| formula | space group | functional | result |
|---|---|---|---|
| ReVO6 | P1, triclinic | DFT (r2SCAN) | strongest Raman line above 50 cm⁻¹ 172 cm⁻¹; scattering efficiency of the strongest Raman line above 50 cm⁻¹ 27030.5 10⁻⁹ per cm and steradian; scattering efficiency of all the Raman lines above 50 cm⁻¹, longitudinal ones aside 80763.0 10⁻⁹ per cm and steradian; share of the strongest Raman line in the area of all above 50 cm⁻¹, longitudinal ones aside 33 %; highest vibration at Γ, without the longitudinal shift 1012 cm⁻¹ |
| magnesium gallium sulfide | I-4, tetragonal | DFT (r2SCAN) | strongest Raman line above 50 cm⁻¹ 213 cm⁻¹; scattering efficiency of the strongest Raman line above 50 cm⁻¹ 778.3 10⁻⁹ per cm and steradian; scattering efficiency of all the Raman lines above 50 cm⁻¹, longitudinal ones aside 1323.7 10⁻⁹ per cm and steradian; share of the strongest Raman line in the area of all above 50 cm⁻¹, longitudinal ones aside 59 %; highest vibration at Γ, without the longitudinal shift 368 cm⁻¹ |
| mercury dibromide | R-3m, rhombohedral | DFT (r2SCAN) | strongest Raman line above 50 cm⁻¹ 195 cm⁻¹; scattering efficiency of the strongest Raman line above 50 cm⁻¹ 1475.5 10⁻⁹ per cm and steradian; scattering efficiency of all the Raman lines above 50 cm⁻¹, longitudinal ones aside 2467.3 10⁻⁹ per cm and steradian; share of the strongest Raman line in the area of all above 50 cm⁻¹, longitudinal ones aside 60 %; highest vibration at Γ, without the longitudinal shift 258 cm⁻¹ |
| LaIrS6 | R-3 | DFT-PBEsol | strongest Raman line above 50 cm⁻¹ 448 cm⁻¹; scattering efficiency of the strongest Raman line above 50 cm⁻¹ 6772.2 10⁻⁹ per cm and steradian; scattering efficiency of all the Raman lines above 50 cm⁻¹, longitudinal ones aside 18347.1 10⁻⁹ per cm and steradian; share of the strongest Raman line in the area of all above 50 cm⁻¹, longitudinal ones aside 37 %; highest vibration at Γ, without the longitudinal shift 467 cm⁻¹ |
| ZrCs2SeCl4 | P4mm, tetragonal | DFT (r2SCAN) | strongest Raman line above 50 cm⁻¹ 76 cm⁻¹; scattering efficiency of the strongest Raman line above 50 cm⁻¹ 2088.1 10⁻⁹ per cm and steradian; scattering efficiency of all the Raman lines above 50 cm⁻¹, longitudinal ones aside 7494.9 10⁻⁹ per cm and steradian; share of the strongest Raman line in the area of all above 50 cm⁻¹, longitudinal ones aside 28 %; highest vibration at Γ, without the longitudinal shift 282 cm⁻¹ |
| YCa2OF5 | P3m1, trigonal | DFT (r2SCAN) | strongest Raman line above 50 cm⁻¹ 410 cm⁻¹; scattering efficiency of the strongest Raman line above 50 cm⁻¹ 26.0 10⁻⁹ per cm and steradian; scattering efficiency of all the Raman lines above 50 cm⁻¹, longitudinal ones aside 72.7 10⁻⁹ per cm and steradian; share of the strongest Raman line in the area of all above 50 cm⁻¹, longitudinal ones aside 36 %; highest vibration at Γ, without the longitudinal shift 468 cm⁻¹ |
| vanadium dioxide fluoride | Cc, monoclinic | r2SCAN+rVV10 | strongest Raman line above 50 cm⁻¹ 178 cm⁻¹; scattering efficiency of the strongest Raman line above 50 cm⁻¹ 7385.6 10⁻⁹ per cm and steradian; scattering efficiency of all the Raman lines above 50 cm⁻¹, longitudinal ones aside 18833.1 10⁻⁹ per cm and steradian; share of the strongest Raman line in the area of all above 50 cm⁻¹, longitudinal ones aside 39 %; highest vibration at Γ, without the longitudinal shift 1040 cm⁻¹ |
| SbOBr | Pnma | r2SCAN+D3 | strongest Raman line above 50 cm⁻¹ 175 cm⁻¹; scattering efficiency of the strongest Raman line above 50 cm⁻¹ 19780.4 10⁻⁹ per cm and steradian; scattering efficiency of all the Raman lines above 50 cm⁻¹, longitudinal ones aside 24708.0 10⁻⁹ per cm and steradian; share of the strongest Raman line in the area of all above 50 cm⁻¹, longitudinal ones aside 80 %; highest vibration at Γ, without the longitudinal shift 638 cm⁻¹ |
| MgAl3Te4I | P3m1 | r2SCAN+rVV10 | strongest Raman line above 50 cm⁻¹ 98 cm⁻¹; scattering efficiency of the strongest Raman line above 50 cm⁻¹ 2532.5 10⁻⁹ per cm and steradian; scattering efficiency of all the Raman lines above 50 cm⁻¹, longitudinal ones aside 3960.2 10⁻⁹ per cm and steradian; share of the strongest Raman line in the spectrum's area 64 %; highest vibration at Γ, without the longitudinal shift 433 cm⁻¹ |
| TiCa2SiO6 | P21/c, monoclinic | DFT (r2SCAN) | strongest Raman line above 50 cm⁻¹ 867 cm⁻¹; scattering efficiency of the strongest Raman line above 50 cm⁻¹ 307.0 10⁻⁹ per cm and steradian; scattering efficiency of all the Raman lines above 50 cm⁻¹, longitudinal ones aside 825.9 10⁻⁹ per cm and steradian; share of the strongest Raman line in the spectrum's area 37 %; highest vibration at Γ, without the longitudinal shift 867 cm⁻¹ |